| Compound | System | Theory | Remark | Bader charge of Mo (ground state) [e] | Bader charge of Mo (with the core hole, counting its charge) [e] |
|---|---|---|---|---|---|
| Mo(110), with half a layer of O in threefold hollows (2×1) | surface Mo atom (bonded to 2 O and 10 Mo, and to Cl of the adsorbate; 1.1 Å below the adsorbate-free surface's top heavy atom; one of 2 alike) beside reacted Cl2 (split into 2 × Cl (on Mo)), coverage 0.89 per nm² | r2SCAN on r2SCAN+rVV10 geometries | other products may be lower | 0.73 | 0.27 |